[r2SCAN+U] Cs3WCl2F6 in C2/m: field gradient Vzz (W) = -22.7 ×10²¹ V/m², field gradient's asymmetry (W) = 0.00, field gradient Vzz (Cl) = 1.18 ×10²¹ V/m², field gradient's asymmetry (Cl) = 0.08, quadrupole coupling size (Cl) = 2.33 MHz, highest NQR line (Cl) = 1.17 MHz
[r2SCAN+rVV10] C28H28Cl6Fe2N4O2S2 in P-1, no. 2: field gradient Vzz (Fe) = 10.7 ×10²¹ V/m², field gradient's asymmetry (Fe) = 0.23, field gradient Vzz (O) = -14.3 ×10²¹ V/m², field gradient's asymmetry (O) = 0.33, quadrupole coupling size (O) = 8.85 MHz, highest NQR line (O) = 2.60 MHz
[r²SCAN] Ag3Pd3GaO8 in C2/m, no. 12: field gradient Vzz (Ga) = 6.51 ×10²¹ V/m², field gradient's asymmetry (Ga) = 0.88, quadrupole coupling size (Ga) = 26.9 MHz, highest NQR line (Ga) = 15.1 MHz
[r²SCAN] BaW2O4(PO4)2 in P21/c: field gradient Vzz (Ba) = 9.94 ×10²¹ V/m², field gradient's asymmetry (Ba) = 0.61, quadrupole coupling size (Ba) = 56.7 MHz, highest NQR line (Ba) = 30.1 MHz, field gradient Vzz (W) = -22.9 ×10²¹ V/m², field gradient's asymmetry (W) = 0.56
[r2SCAN+rVV10] C16H14IN3O2 in P1: field gradient Vzz (I) = 106 ×10²¹ V/m², field gradient's asymmetry (I) = 0.07, quadrupole coupling size (I) = 1760 MHz, highest NQR line (I) = 527 MHz
[r²SCAN] La2Ni4PdAs3 in P-4m2, no. 115: field gradient Vzz (La) = 0.29 ×10²¹ V/m², field gradient's asymmetry (La) = 0.58, quadrupole coupling size (La) = 1.44 MHz, highest NQR line (La) = 0.297 MHz
[r²SCAN] Sr3Pt3Si in C2/m, no. 12: field gradient Vzz (Si) = 2.51 ×10²¹ V/m², field gradient's asymmetry (Si) = 0.63
[r²SCAN] BaGaB4O8(OH)·H2O in P-1, no. 2: field gradient Vzz (Ba) = 6.19 ×10²¹ V/m², field gradient's asymmetry (Ba) = 0.52, quadrupole coupling size (Ba) = 35.3 MHz, highest NQR line (Ba) = 18.5 MHz, field gradient Vzz (Ga) = -2.21 ×10²¹ V/m², field gradient's asymmetry (Ga) = 0.41
[r2SCAN+rVV10] Cs2ZnPdCl6 in I4/mmm, no. 139: field gradient Vzz (Cs) = -0.49 ×10²¹ V/m², field gradient's asymmetry (Cs) = 0.00, quadrupole coupling size (Cs) = 0.041 MHz, highest NQR line (Cs) = 0.009 MHz, field gradient Vzz (Zn) = -13.5 ×10²¹ V/m², field gradient's asymmetry (Zn) = 0.00
[r2SCAN+rVV10] RbDy2Ag3Te5 in Cmcm, no. 63: field gradient Vzz (Rb) = 1.10 ×10²¹ V/m², field gradient's asymmetry (Rb) = 0.55, quadrupole coupling size (Rb) = 3.56 MHz, highest NQR line (Rb) = 1.87 MHz
[r²SCAN] La6MgZn3 in P21/m, no. 11: field gradient Vzz (Mg) = 0.34 ×10²¹ V/m², field gradient's asymmetry (Mg) = 0.03, quadrupole coupling size (Mg) = 1.65 MHz, highest NQR line (Mg) = 0.495 MHz
[r²SCAN] Hf2NiRhCu2Al2 in P-4m2, no. 115: field gradient Vzz (Hf) = -3.32 ×10²¹ V/m², field gradient's asymmetry (Hf) = 0.99, quadrupole coupling size (Hf) = 270 MHz, highest NQR line (Hf) = 51.8 MHz, field gradient Vzz (Rh) = 0.78 ×10²¹ V/m², field gradient's asymmetry (Rh) = 0.00